Computed values

At the DFT-r2SCAN level, a (10-2)-oriented Pd11Ni3Sb2 surface (No. 12) shows a work function of 4.78 eV.
According to DFT-r2SCAN, a (10-12)-oriented Ru3Tc surface (No. 194) has a work function of 4.41 eV.
According to DFT-r2SCAN, the (111) surface of Co3Ni4Pt (P4/mmm) has a work function of 4.68 eV.
According to DFT-r2SCAN, the (11-24) surface of WCo3 (P-6m2) has a work function of 4.48 eV.
According to DFT-r2SCAN, a (10-13)-oriented Ru3Mo surface (No. 194) has a work function of 4.42 eV.
According to DFT-r2SCAN, a (105)-oriented Mg2Y7H10 surface (No. 139) has a work function of 3.15 eV.
At the DFT-r2SCAN level, a (121)-oriented Fe2MnP3 surface (No. 62) shows a work function of 4.72 eV.
According to DFT (LDA), a (105)-oriented Cu2RuTi2 surface (No. 139) has a work function of 4.59 eV.
At the DFT-r2SCAN level, a (201)-oriented Ni4Mn3Ge surface (No. 123) shows a work function of 4.55 eV.
According to r²SCAN+rVV10, a (105)-oriented Th3La2 surface (No. 139) has a work function of 3.57 eV.
At the DFT-r2SCAN level, the (11-20) surface of CaPd4Ga3 (P63/mmc) shows a work function of 4.19 eV.
According to DFT-r2SCAN, a (110)-oriented Rh3La3Sb4 surface (No. 220) has a work function of 3.92 eV.
At the r²SCAN+D4 level, a (001)-oriented YSbSe surface (No. 129) shows a work function of 5.13 eV.
At the DFT-r2SCAN level, a (221)-oriented AlTaOs2 surface (No. 225) shows a work function of 4.60 eV.
According to DFT-r2SCAN, a (101)-oriented In3Pt surface (No. 71) has a work function of 3.92 eV.
At the DFT-r2SCAN level, the (021) surface of Co2TiSi (Pnma) shows a work function of 4.41 eV.